Computed values

r²SCAN, at 300 K with vibrations run on ScZrN2 (space group P4/mmm) finished: mean atomic volume at T = 300 K (r²SCAN, lattice vibrations included) = 11.80 Å3/atom
r²SCAN, at 300 K with vibrations run on ZrZnGa2 (space group P4/mmm) finished: mean atomic volume at T = 300 K (r²SCAN, lattice vibrations included) = 16.73 Å3/atom
r²SCAN, at 300 K with vibrations run on Hf2GeSb3 (space group P-4m2) finished: mean atomic volume at T = 300 K (r²SCAN, lattice vibrations included) = 22.53 Å3/atom
r²SCAN, at 300 K with vibrations run on Ni2GeO4 (space group Fd-3m) finished: mean atomic volume at T = 300 K (r²SCAN, lattice vibrations included) = 10.03 Å3/atom
r²SCAN, at 300 K with vibrations run on MgZnSn2O6 (space group R3) finished: mean atomic volume at T = 300 K (r²SCAN, lattice vibrations included) = 11.48 Å3/atom
r²SCAN, at 300 K with vibrations run on MnCo (space group Pm-3m) finished: mean atomic volume at T = 300 K (r²SCAN, lattice vibrations included) = 11.58 Å3/atom
r²SCAN, at 300 K with vibrations run on ε1-Cu3Ge finished: mean atomic volume at T = 300 K (r²SCAN, lattice vibrations included) = 12.60 Å3/atom
r²SCAN, at 300 K with vibrations run on Sc3MgRu2 (space group P4/mmm) finished: mean atomic volume at T = 300 K (r²SCAN, lattice vibrations included) = 19.09 Å3/atom